Calculated properties

With PBEsol, we obtain for Mg4ZnSTe4 (P1) a volume of 29.8 Å³ per atom. With r²SCAN, we obtain for MgSc2In (Cmcm) a lattice constant a of 6.751 Å, a lattice constant b of 10.43 Å and a lattice constant c of 5.094 Å. Calculations on the point defect v_Se^0 in Sc4SeS3 (Pm-3m) (32-atom cell, from the pure elements) with OFR2 (remark: doubtful: it includes the strain energy of another functional's geometry) yield a defect formation energy of 3.40 eV. With r2SCAN+SOC, we obtain for Rh4Zn2SnSi (P4/mmm) a density of states within about 0.4 eV of the Fermi level of 0.309 states/eV per atom. Calculations on the (100) surface of Sr5O4 (I4/m) (8.2 Å film) with r2SCAN+D3(BJ)-ATM (remark: doubtful) yield a work function of 1.74 eV. Calculations on AgInSeTe (Cc) with PET-MAD-S 1.6 (machine-learned potential) (remark: without LO-TO splitting) yield a top optical phonon of 194 cm⁻¹. Calculations on Ba3LiZn2Cd3Ga6 (C2) with r2SCAN+D4 (remark: doubtful: it includes the strain energy of another functional's geometry) yield an energy of formation of -0.35 eV per atom. With v2-sregTM, we obtain for a (100)-oriented CuSbSe surface (Pmn21) (7.7 Å film) a density of states within about 0.2 eV of the Fermi level of 0.302 states/eV per atom.